Calculations on a (001)-oriented tetragonal ordered Zr0.6Ti0.4N surface (I4/mmm) (11.1 Å film) with PET-OMat-S (machine-learned potential) yield a specific surface energy of 0.97 J m-2. Calculations on a sheet of rhombohedral ZnPS3 (R-3) (2 layers) with SevenNet-l3i5+D3(BJ) (machine-learned potential) yield a cleavage energy of 0.34 J m-2. Calculations on orthorhombic ZnPt3Ca2Si4 (C222) with r2SCAN yield a D(E) averaged from about 0.4 eV below to about 0.4 eV above E_F of 0.366 states/eV per atom. With r2SCAN, we obtain for a (001)-oriented tetragonal AuPtTi surface (P4/nmm) (8.5 Å film) a D(E) averaged from about 0.2 eV below to about 0.2 eV above E_F of 0.904 states/eV per atom. Calculations on a (010)-oriented monoclinic In2CuSe3Cl surface (Cm) (8.2 Å film) with PBEsol yield a specific surface energy of 0.44 J m-2. With WC, we obtain for rhombohedral TiRu2PbO6 (R3) (remark: doubtful: the smearing may have much effect on the result) a D(E) averaged from about 0.4 eV below to about 0.4 eV above E_F of 0.648 states/eV per atom, a near-E_F spin polarization of -20.78 % and a largest local spin magnetic moment μ_spin of 0.528 Bohr magnetons. With r2SCAN+SOC, we obtain for cubic TaC a D(E) averaged from about 0.4 eV below to about 0.4 eV above E_F of 0.301 states/eV per atom. Calculations on a neutral Al vacancy in cubic Al2La6O (Fm-3m) (36-atom cell) with r2SCAN yield an average outward displacement of the defect's nearest neighbors of 0.102 Å and a largest displacement of a host atom of 0.104 Å. With LDA, we obtain for a S-for-I substitution in tetragonal KRbBrI (P4/mmm) (1 in 8) (remark: doubtful: it includes the strain energy of another functional's geometry) a substitution energy of 3.00 eV. Calculations on a (110)-oriented monoclinic NiY2F8 surface (C2/m) (11.0 Å film) with SOGGA yield a CBM depth below vacuum of 4.15 eV. With r2SCAN+D3(BJ), we obtain for monoclinic Sn4Al2Cu3Ag6 (C2/m) an E_form of 0.17 eV per atom. With PBEsol+DMFT, we obtain for a Ni-for-Ge substitution in CuAl2-type FeGe2 (1 in 16) a long-time d-shell moment in the paramagnet (maximum over sites) of 1.022 Bohr magnetons and a maximum equal-time d-shell moment of 1.934 Bohr magnetons.